Calculations on zinc metaborate (ZnB2O4) (I4/m) with hybrid DFT (HSE06) yield a formation energy per atom of -2.13 eV per atom.

Calculations on Mg4Zn2S3Te3 (P3m1) with PET-OMat-S+D3(BJ) (machine-learned potential) (remark: without LO-TO splitting) yield a maximum zone-center phonon frequency (no LO-TO splitting) of 377 cm^-1.

With r2SCAN+D3(BJ), we obtain for Cs4Rb4ZnHgBi4 (C2/m) (at 1.5 GPa) an average electron effective mass of 0.26 mₑ.

With DFT (LDA), we obtain for FePd2Ga (P4/mmm) a DOS within ~0.2 eV of EF of 1.042 states/eV per atom, an average vF of 1.917 10⁵ m/s, a spin polarization around the Fermi energy of -85.07 %, a modulus of rigidity (Hill average) of 62.84 GPa, a Young's modulus (Voigt–Reuss–Hill average) of 170.6 GPa and a second-order elastic constant C11 of 247.3 GPa.

Calculations on TiFe2Zn (P4/mmm) (in the TiFe2Cd lattice) with DFT (r2SCAN) (remark: doubtful) yield an average nearest-neighbor distance of 2.693 angstrom and an average Zn-site bond length (14 nearest neighbors) of 2.871 angstrom.

With DFT-PBEsol, we obtain for In7AlAs8 (Pmmm) a formation energy per atom of -0.07 eV per atom.

With revTPSS, we obtain for Ca3AsBrCl2 (P4/mmm) a formation energy per atom of -2.02 eV per atom.

Calculations on K2SrPbSn2O7 (P3) with hybrid DFT (HSE06) yield a calculated smallest valence-to-conduction band gap at the same k-point of 4.328 eV and a median ħω of optical transitions of 9.020 eV.

Calculations on BaScB2O6 (R-3) (uniaxial strain ε = +1% along [1-100]) with DFT-PBEsol yield a DOS within ~0.2 eV of EF of 0.562 states/eV per atom, an E_strained − E_unstrained of 0.448 meV/atom and an applied uniaxial stress (σ > 0 for tension) of 1.235 GPa.

With HLE17, we obtain for SbB3P3As (Cm) (in the AlB3P3As lattice) a DOS within ~0.2 eV of EF of 0.146 states/eV per atom.

With DFT-PBEsol, we obtain for CaBi2HfO6 (P-6m2) an average electron effective mass of 0.64 mₑ.

Calculations on MoMnCrO6 (P312) with DFT (r2SCAN) (remark: not the ground state) yield a formation energy per atom of -2.16 eV per atom.